1. Li<sub>2</sub>O (P4<sub>2</sub>/mnm): optB88-vdW calculated lowest direct bandgap 3.784 eV
2. Sc<sub>2</sub>ZrN<sub>3</sub> (10-10) surface (P-3m1), 11.0 Å thick film: DFT-PBEsol surface energy γ 2.98 J m⁻²
3. Sr<sub>2</sub>CuO<sub>3</sub> (Immm), substitutional Se impurity at the O site (SeO) (next to 2 Cu), 1 of 15 replaced: BEEF-vdW density of states N(E) averaged over approximately E<sub>F</sub> ± 0.4 eV 0.140 states/eV per atom
4. MgCN2 (R-3m), Pb substituting for Mg, 25% Pb: DFT-HSE06 cell parameter a 3.472 Å, cell parameter along the c axis 14.28 Å, mean dopant-site bond length (CN = 6) 2.532 Å, volumetric strain based on volume per atom 13.84 %